First-principles data

Within r²SCAN, KAgO2 in Pmmm is found to have a ΔE_f of -0.82 eV/atom.
TaSi in P2₁3, #198 was studied in DFT-LDA (remark: doubtful: it includes the strain energy of another functional's geometry), where its ΔE_f equals -0.49 eV/atom.
CaZnCu in P4/nmm, #129 was studied in MACE-MPA-0 (machine-learned potential), where its lowest optical phonon frequency at Γ (imaginary shown as negative) equals 81.11 cm^-1.
Within r²SCAN, MgLaCo₂P₂ in P-3m1, #164 (remark: without LO-TO splitting) is found to have a highest-frequency Γ mode without LO–TO splitting of 401 cm^-1.
LaCuAs in P6₃/mmc, #194 was studied in PET-MAD-S 1.6 (machine-learned potential), where its bulk modulus equals 80 GPa.
Within MS-PBEl, AlPS₄ in I-4, #82 (remark: doubtful) is found to have a directionally averaged hole effective mass (harmonic mean) of 0.980 mₑ.
Al₂NP in Cm, #8 (-3% uniaxial strain along [100], other dimensions held) was studied in TM, where its E_strained − E_unstrained equals 10.80 meV/atom and its uniaxial stress (tension positive) equals -7.927 GPa.
Within r2SCAN+D3(BJ), CuSeO3 in P-1 (at 4 GPa) (remark: not the ground state; without LO-TO splitting) is found to have a highest-frequency Γ mode without LO–TO splitting of 822 cm^-1.
TaNiCu₂ in P4/mmm, #123 was studied in GGA-PBEsol, where its volume equals 12.6 Å3/atom.
Within HSE, Zr2NiIn in P4/mmm is found to have a lowest optical phonon frequency at Γ (imaginary shown as negative) of 89.85 cm^-1.
RbAgCdTe₂ in I-4m2, #119 was studied in mBEEF, where its effective mass of electrons equals 0.20 mₑ.
Within r2SCAN+rVV10, MgAuCuSn in F-43m, #216 is found to have a volume of 17.5 Å3/atom.
Ga₂SiTe in I-42d, #122 was studied in PET-OMAD-S (machine-learned potential) (remark: without LO-TO splitting), where its highest-frequency Γ mode without LO–TO splitting equals 397 cm^-1.
Within RPA@PBEsol, TiTa₂CN₂ in P3m1, #156 (remark: doubtful: it includes the strain energy of another functional's geometry) is found to have a ΔE_f of -0.93 eV/atom.
TaRu₂ in P-6m2, #187 was studied in GGA-PBEsol, where its D(E) averaged from about 0.2 eV below to about 0.2 eV above E_F equals 1.012 states/eV per atom, its G_H equals 66.96 GPa, its Young's modulus (Voigt–Reuss–Hill average) equals 185.9 GPa, its C11 equals 403.6 GPa, its C12 equals 236.7 GPa and its C13 equals 178.2 GPa.
Cs₂PoBrCl₅ in I4mm, #107 (+1% biaxial strain in the (100) plane) was studied in r²SCAN, where its lowest optical phonon frequency at Γ (imaginary shown as negative) equals 30.58 cm^-1, its ⟨ε_∞⟩ equals 3.067 and its n_∞ (orientational average) equals 1.751.
GeBi2Te4 in R-3m (-1.5% uniaxial strain along [1-100]) was studied in r2SCAN+rVV10, where its lowest optical phonon frequency at Γ (imaginary shown as negative) equals 28.48 cm^-1.
Within GGA-PBEsol, BaSrScSbO₆ in Cm, #8 is found to have a lowest optical phonon frequency at Γ (imaginary shown as negative) of 23.36 cm^-1, a ⟨ε_∞⟩ of 4.450 and a n_∞ (orientational average) of 2.110.
delafossite CuGaO₂ in R-3m, #166 was studied in PBEsol+U, where its ⟨ε_∞⟩ equals 5.188, its n_∞ (orientational average) equals 2.278 and its optical birefringence (extraordinary minus ordinary) equals -0.158.
Within SG4, TiVMoRu in F-43m is found to have a C44 of 81.85 GPa, an isotropically averaged Drude plasma energy of 5.950 eV, an orientation-averaged ρλ product of 7.500 10⁻¹⁶ Ω m², an isotropic Poisson ratio (VRH) of 0.312, a longitudinal acoustic velocity (polycrystalline average) of 6.519 km s⁻¹ and a v_t (polycrystal) of 3.409 km s⁻¹.
Cd₃In₂O₆ in R3m, #160 (on the lattice of Mg3In2O6) was studied in HSE, where its theoretical minimum direct band gap equals 1.631 eV.
Within SCAN+rVV10, MgInCu in P4/nmm, #129 (remark: doubtful: it includes the strain energy of another functional's geometry) is found to have a ΔE_f of -0.09 eV/atom.
CsAuHgTe2 in Cmme was studied in r²SCAN, where its volume equals 38.0 Å3/atom.
Within r²SCAN, Co₃NiSi₄ in R3, #146 is found to have a phonon-limited basal-plane resistivity at room temperature of 24.56 μΩ-cm, a c-axis electron-phonon resistivity at room temperature of 41.78 μΩ-cm, a dimensionless electron–phonon coupling λ_el-ph of 0.279 and a mean free path of electrons at room temperature of 6.292 nm.